DFT results

When Sn4SiGe5 in Cm is calculated with LDA, the average DOS within approximately ±0.4 eV of the Fermi level is 0.070 states/eV per atom.

When SbInSe₃ in R3c, #161 is calculated with vdW-DF, the CBM effective mass is 0.76 m0.